Computed values

HfSi on InAs(001) was studied in r²SCAN with HSE06 band edges (remark: this method failed a lab check: a barrier's change between two contacts on one III–V crystal; this method failed a lab check: a barrier's change between two nitrides or other such compounds on Si or Ge), where its n-SBH equals -0.40 eV and its p-SBH equals 0.65 eV. Ni in place of Co at the interface of CoSi2(001) on Si(001), sevenfold (1.69×10¹⁴ per cm²) was studied in r²SCAN (remark: an idealized interface; this method failed its lab check), where its n-type SBH equals 0.46 eV and its Φ_Bp equals 0.31 eV. TiGe2 on InP(001) was studied in r²SCAN with HSE06 band edges (remark: this method failed a lab check: a barrier's change between two contacts on one III–V crystal; this method failed a lab check: a barrier's change between two nitrides or other such compounds on Si or Ge), where its n-SBH equals 0.31 eV and its p-SBH equals 1.02 eV. amorphous Al0.6Pr0.4O1.5/4H-SiC was studied in r²SCAN with hybrid band edges (remark: a learned potential made the glass; this method failed a lab check: barrier for electrons; 4f levels left out), where its conduction band offset (Al0.6Pr0.4O1.5 minus 4H-SiC) equals 0.708 eV.